Simulation summary

r2SCAN+rVV10 gives MeCHO adsorbed on amorphous SiO2 with 4.1 Si-CH3 per nm² (coverage 0.69 per nm², intact) (remark: one small patch, and a learned potential made the glass; at best metastable, as a reacted form is lower in r2SCAN+rVV10) a deformation energy of the surface of 0.02 eV, an energy cost of distorting the adsorbate from its free geometry to its adsorbed geometry of 0.00 eV, an adsorbate-surface interaction energy E_int at the adsorbed geometry of -0.50 eV and an E_ads,nl (nonlocal dispersion part of the adsorption energy) of -0.25 eV.
r2SCAN+rVV10 gives HexSH adsorbed on hydroxylated monoclinic HfO2(-111), with 2.3 terminal OH and 2.3 bridging OH per nm² (coverage 0.76 per nm², intact) a deformation energy of the surface of 0.17 eV, an energy cost of distorting the adsorbate from its free geometry to its adsorbed geometry of 0.13 eV, an adsorbate-surface interaction energy E_int at the adsorbed geometry of -1.73 eV and an E_ads,nl (nonlocal dispersion part of the adsorption energy) of -0.63 eV.
r2SCAN+rVV10 predicts that adsorbed F atom on the bare (100) surface of TiN (coverage 0.86 per nm²) has a deformation energy of the surface of 0.65 eV, an adsorbate-surface interaction energy E_int at the adsorbed geometry of -6.21 eV, an E_ads,nl (nonlocal dispersion part of the adsorption energy) of -0.05 eV, an adsorption ΔZPE of 0.05 eV and a harmonic wavenumber of the highest-frequency adsorbate mode of 609 1/cm.
r2SCAN+rVV10 gives MeCpH adsorbed on bare Cu(111) (coverage 1.14 per nm², intact) a deformation energy of the surface of 0.12 eV, an energy cost of distorting the adsorbate from its free geometry to its adsorbed geometry of 0.25 eV, an adsorbate-surface interaction energy E_int at the adsorbed geometry of -1.34 eV and an E_ads,nl (nonlocal dispersion part of the adsorption energy) of -0.56 eV.
r2SCAN+rVV10 gives NiCp2 adsorbed on bare Ge(100), with buckled dimers (p(2×2)) (coverage 0.78 per nm², intact) (remark: partly dissociated, with a bond stretched by over 18%) a deformation energy of the surface of 0.60 eV, an energy cost of distorting the adsorbate from its free geometry to its adsorbed geometry of 1.71 eV, an adsorbate-surface interaction energy E_int at the adsorbed geometry of -4.35 eV and an E_ads,nl (nonlocal dispersion part of the adsorption energy) of -0.61 eV.
r2SCAN+rVV10 gives S adatom on H-terminated Si(111) (one H per top-layer Si atom) (coverage 0.87 per nm²) (remark: at best metastable, as a reacted form is lower in r2SCAN+rVV10; a bond of the surface opens) a deformation energy of the surface of 2.25 eV, an adsorbate-surface interaction energy E_int at the adsorbed geometry of -5.30 eV, an E_ads,nl (nonlocal dispersion part of the adsorption energy) of -0.15 eV, an adsorption ΔZPE of 0.05 eV and a harmonic wavenumber of the highest-frequency adsorbate mode of 565 1/cm.
r2SCAN+rVV10 predicts that HF on the fully C–H terminated 4H-SiC(000-1) surface (coverage 1.02 per nm², intact) has a deformation energy of the surface of 0.02 eV, an energy cost of distorting the adsorbate from its free geometry to its adsorbed geometry of 0.01 eV, an adsorbate-surface interaction energy E_int at the adsorbed geometry of -0.23 eV, an E_ads,nl (nonlocal dispersion part of the adsorption energy) of -0.07 eV, an adsorption ΔZPE of 0.04 eV and a harmonic wavenumber of the highest-frequency adsorbate mode of 3924 1/cm.
r2SCAN+rVV10 predicts that [AlMe2(OiPr)]2 adsorbed on hydroxylated α-Al2O3(0001), with 15.3 bridging OH per nm² (coverage 0.73 per nm², intact) has a deformation energy of the surface of 0.02 eV, an energy cost of distorting the adsorbate from its free geometry to its adsorbed geometry of 0.10 eV, an adsorbate-surface interaction energy E_int at the adsorbed geometry of -1.02 eV and an E_ads,nl (nonlocal dispersion part of the adsorption energy) of -0.65 eV.